Simulation summary

Within DFT-r2SCAN, Ti3WC3N (Pm-3m) is found to have a shear modulus of elasticity of 224 GPa and an E of 542 GPa.
CaY5Al3 (Pnma) was studied in DFT-r2SCAN, where its calculated density equals 3.87 g/cm3, its E_hull (compound itself excluded from the hull) equals 20 meV per atom, its cohesive energy equals 4.03 eV per atom and its total DOS at the Fermi energy equals 0.61 per eV per atom.
CaMgAlPN4 (Pc) was studied in DFT-r2SCAN, where its E_form equals -1.24 eV per atom.
BaPd7ClF15 (R3) was studied in DFT-r2SCAN (remark: the magnetic order is undecided), where its net spin moment equals 0.08 μ_B/atom.
WReBe3Si (P63mc) was studied in DFT-r2SCAN, where its K_0 equals 249 GPa.
La15CuO24 (C2) was studied in HSEsol, where its net spin moment equals 0.00 μ_B/atom.
MgHfI3Cl3 (R3) was studied in G0W0 with spin-orbit coupling, where its computed bandgap energy equals 3.84 eV.
MgIr2 (P63/mmc) was studied in DFT-r2SCAN, where its E_form equals -0.32 eV per atom.
Within r2SCAN+U, Na3Dy4Cu24PdO32 (Cm) is found to have a calculated density of 6.88 g/cm3 and an E_hull (compound itself excluded from the hull) of 57 meV per atom.
La5Ni2Si3 (P21/m) was studied in DFT-r2SCAN (remark: the magnetic order is undecided), where its net spin moment equals 0.07 μ_B/atom.
a Ru3Nb4O14(102) slab (P42/mnm) was studied in DFT-r2SCAN, where its WF equals 5.20 eV.
Within r2SCAN+D4, a neutral vacancy on the S sublattice (VS) in tungstenite (WS2) (P63/mmc) is found to have a change in total supercell magnetisation on introducing a vacancy of 0.00 Bohr magnetons.
Within DFT-r2SCAN, Sn5Te6 (P-1) is found to have a calculated density of 6.29 g/cm3, an E_hull (compound itself excluded from the hull) of 39 meV per atom, a cohesive energy of 2.93 eV per atom and a total DOS at the Fermi energy of 0.07 per eV per atom.
LaTiClF6 (P63/mmc) was studied in DFT-r2SCAN, where its E_form equals -3.80 eV per atom.
Within DD-r2SCANH with spin-orbit coupling, AcCdAsSe (Pmmn) is found to have a computed bandgap energy of 1.00 eV.
Tl(OH)F2 (R3m) was studied in DFT-HSE06, where its computed bandgap energy equals 2.76 eV.